DFT-LDA predicts that Cu2Al2S2TeSe [No. 6] (remark: doubtful: it includes the strain energy of another functional's geometry) has an alloy formation enthalpy from the Ama2 parent compounds CuAlSTe and CuAlSSe of 2.443 meV per atom.
hybrid DFT (HSE06) predicts that Cu4Al4S4Te3Se [No. 6] has an alloy formation enthalpy from the Ama2 parent compounds CuAlSTe and CuAlSSe of -3.320 meV per atom.